* I-42d MgGeAs2(110) on P-4m2 AlInP2(112) [zincblende (110)], fit 2: r2SCAN+rVV10 with dielectric-dependent hybrid r2SCAN band edges (remark: not checked against measurements) valence-band offset (MgGeAs2 minus AlInP2) 0.33 eV, conduction-band offset (MgGeAs2 minus AlInP2) -0.35 eV
* BeTe(110) [F-43m]/ZnS(110) [F-43m]: r2SCAN+rVV10 with dielectric-dependent hybrid r2SCAN band edges valence-band offset (BeTe minus ZnS) 1.87 eV